{"compound": "tetragonal ordered Sr₀.₈Ca₀.₂FeO₃", "space_group": "#83", "method": "r²SCAN+U", "remark": "metallic, and in good metals electrons carry most of the heat", "ratio of bulk to shear moduli (K/G)": 1.66, "longitudinal wave speed cL [km s⁻¹]": 7.49, "speed of sound (transverse waves) [km s⁻¹]": 4.33, "average sound velocity [km s⁻¹]": 4.81, "Debye temperature [K]": 638, "κ_min [W/mK]": 1.8}
{"compound": "monoclinic NpO₄P", "space_group": "#14", "method": "r²SCAN+U", "depth of the opposite-spin VBM below the overall VBM [eV]": 0.06, "opposite-spin CBM relative to the overall CBM [eV]": 0.09}